DFT results

| compound | case | functional | remark | log10 of the rate coefficient for desorption of the gaseous product in s⁻¹ at 250 °C | log10 γ (γ = reaction probability per collision) at 250 °C |
|---|---|---|---|---|---|
| SiOCH model surface of methylated a-SiO₂ (2.8 Si-CH₃/nm², 1.4 OH/nm²) | reaction O-H* + RuCpEt(CO)2 → O-RuEt(CO)2* + CpH (RuCpEt(CO)2 = dicarbonyl(cyclopentadienyl)(ethyl)ruthenium) at a full inhibitor layer of bis(dimethylamino)dimethylsilane (bound by SiMe2(NMe2)2 + H* → SiC4H12N* + C2H7N; 0.7 per nm²), surface cell area 1.45 nm², p = 10 Pa | transition-state theory on r2SCAN+rVV10 | not checked against measurements; one patch of a glass that a learned potential made; the slab may have a lower form; with estimated vibrations | 9.6 | -17.8 |